Simulation summary

We ran DFT-r2SCAN on Ta<sub>4</sub>NbIn intermetallic in C2/m and found that its DOS(E<sub>F</sub>) (with SOC) is 0.72 per eV per atom.

When TiRhSn intermetallic in P6<sub>3</sub>/mmc is calculated with DFT-r2SCAN, the Rh–Sn nearest-neighbor distance is 2.64 angstrom and the shortest Ti–Ti distance is 2.79 angstrom.